First-principles data

Crystal & System & Functional & Result \\
\hline
antipolar orthorhombic (Pbca) Hf0.75Zr0.25O2 with Ga on 6.25% of the cation sites and compensating vacancies on 1.56% of the O sites & stress-free, one quasi-random Hf23Zr7Ga2O63 cell & r2SCAN+rVV10 & ECN(Ga) 5.0; mean bond length of gallium atoms 1.986 Å; ECN(Hf) 6.8; mean bond length of hafnium atoms 2.132 Å; ECN(Zr) 6.5; mean bond length of zirconium atoms 2.134 Å \\
layered hexagonal (held flat) GaN with Lu on 33.3% of the cation sites & clamped to the wurtzite phase's (0001) plane at +1% biaxial strain, one quasi-random Ga32Lu16N48 cell & r2SCAN+rVV10 & ECN(Ga) 3.2; mean bond length of gallium atoms 1.902 Å; ECN(Lu) 4.3; mean bond length of lutetium atoms 2.162 Å; ECN(N) 3.1; mean bond length of nitrogen atoms 1.956 Å \\
wurtzite GaN with Li on 8.33% of the cation sites and Zr on 16.7% of the cation sites & stress-free, one quasi-random Ga36Zr8Li4N48 cell & r2SCAN+rVV10 & ECN(Ga) 3.9; mean bond length of gallium atoms 1.951 Å; ECN(Zr) 4.0; mean bond length of zirconium atoms 2.063 Å; ECN(Li) 3.9; mean bond length of lithium atoms 2.070 Å \\
GaN in the NaCl (B1) structure containing 4.17% zinc and 4.17% germanium on the metal sites & zero pressure, one Ga44Zn2Ge2N48 SQS & r2SCAN+rVV10 & ECN(Ga) 6.0; mean bond length of gallium atoms 2.104 Å; ECN(Ge) 6.0; mean bond length of germanium atoms 2.034 Å; ECN(Zn) 6.0; mean bond length of zinc atoms 2.185 Å \\